First-principles data

Crystal & Space group & System & Functional & Remark & Result \\
\hline
Au2Pt7Sr3 & C2/m, monoclinic & Cd at the Au position (CdAu), on 1 of 6 sublattice sites & BEEF-vdW & - & density of states within about 0.4 eV of the Fermi level 0.511 states/eV per atom \\
Al8Ca3Ba & Cm, monoclinic & In at the Al position (InAl) (site 2 of 4), on 1 of 24 sublattice sites & PBEsol & - & substitution energy -0.03 eV \\
Cu5Ag & Cmmm, orthorhombic & Mn at the Cu position (MnCu) (site 2 of 3), on 1 of 30 sublattice sites & r2SCAN & - & lattice constant a 3.672 Å; lattice constant b 11.01 Å; lattice constant c 3.724 Å; mean distance from the doped site to its 12 nearest neighbours 2.623 Å; change in volume per atom 0.814 % \\
LuInO3 & Pnma & (001) surface, 10.8 Å film & HSE06 & - & calculated smallest direct gap 3.120 eV \\
PdCo2Ta4Se12 & - & neutral Se vacancy (site 6 of 6) in a sheet, 38-atom cell, from the pure elements & PBEsol & - & defect formation energy 2.40 eV \\
LaSeCl & Pnma, orthorhombic & (100) slab, 11.3 Å thin film & r²SCAN+SOC & - & ionization potential 5.92 eV \\
Ga3InTeSe3 & Cm, monoclinic & two-dimensional (2D) nanosheet, 1-layer & rVV10 & doubtful & electron affinity 4.65 eV \\
Ga2Au6Ca & P-31m, trigonal & neutral Ca-on-Ga antisite defect (CaGa), 27 atoms per supercell, pure elements as reference & r2SCAN & - & defect formation energy -0.83 eV \\